Calculated properties

crystal & symmetry & system & method & remark & result \\
\hline
InSe & - & film, in (001) orientation,, approximately 9 Å thick, with Ga on the outermost In sites & LDA+SOC & - & D(E) averaged from about 0.2 eV below to about 0.2 eV above EF 0.415 states/eV per atom \\
Zr6CO2 & - & film, in (10-10) orientation,, thickness ≈ 15 Å, indices referred to the ordered cell, S substituted for the outermost O & HSEsol & - & D(E) averaged from about 0.2 eV below to about 0.2 eV above EF 0.594 states/eV per atom \\
LaRh2Zn5(010) slab & Immm, no. 71 & 3.7 Å slab & r2SCAN & doubtful & D(E) averaged from about 0.2 eV below to about 0.2 eV above EF 0.385 states/eV per atom \\
BaCa2Au2(110) slab & Cmc2_1, no. 36 & 8.3 Å slab & WC & doubtful & D(E) averaged from about 0.2 eV below to about 0.2 eV above EF 0.807 states/eV per atom \\
TiRu2Ni3Al4 & - & film, in (110) orientation,, approximately 8 Å thick, with Pt on the outermost Al sites & PBEsol & - & D(E) averaged from about 0.2 eV below to about 0.2 eV above EF 0.821 states/eV per atom \\
Ti2VSn(110) slab & P4/mmm, no. 123 & 4.7 Å slab & PBEsol+SOC & - & D(E) averaged from about 0.2 eV below to about 0.2 eV above EF 1.159 states/eV per atom; highest spin moment of any atom 1.325 μ_B; largest orbital moment magnitude on any atom 0.013 μ_B \\
TiMoSe4 & Cm, no. 8 & - & rVV10 & - & D(E) averaged from about 0.2 eV below to about 0.2 eV above EF 0.659 states/eV per atom; polycrystalline shear modulus in the Voigt-Reuss-Hill approximation 23.45 GPa; E_Hill 60.19 GPa; ν (Hill average) 0.283 \\
Sc3Pd2 & P4/mbm & (100) surface, 3.6 Å film & LDA & - & D(E) averaged from about 0.2 eV below to about 0.2 eV above EF 1.271 states/eV per atom \\